{"formula": "wurtzite-phase Al0.67Sc0.33N(0001) layer between two molybdenum (110) contacts held at the same potential", "case": "8 cation planes thick, ordered alloy with zigzag chains of the rarer cation, bcc Mo strained to fit the film, abrupt single-domain model, with 1/3 H added for each outermost cation at its top interface, polarized toward the top interface", "xc": "r²SCAN+rVV10", "remark": "not checked against measurements", "top-interface n-type SBH change from its stoichiometric value [eV]": -0.03}
{"formula": "wurtzite AlN(0001) film sandwiched between Ti-terminated TiN(111) electrodes under short-circuit conditions", "case": "8 cation planes thick, rock-salt TiN strained to fit the film, abrupt single-domain model, with 1 N added for each outermost cation at its top interface, polarized away from the top interface", "xc": "PBEsol on r²SCAN+rVV10 geometries", "remark": "not checked against measurements; an electrode reconstructed; sensitive to spin in the reference capacitor", "top-interface n-type SBH change from its stoichiometric value [eV]": 1.53}
{"formula": "(001)-oriented polar orthorhombic Hf0.5Zr0.5O2 (space group Pca2_1) between short-circuited nitrogen-terminated TiN(111) electrodes", "case": "cation-ordered alloy, 8 cation planes thick, rocksalt TiN coherently strained to the film, sharp interfaces, no domain walls, P with respect to cubic fluorite, oxygen excess of 1/2 per outermost cation at the upper interface, P away from that interface", "xc": "r²SCAN+rVV10", "remark": "not checked against measurements; an electrode reconstructed; an electrode reconstructed in the reference capacitor", "top-interface n-type SBH change from its stoichiometric value [eV]": 0.46}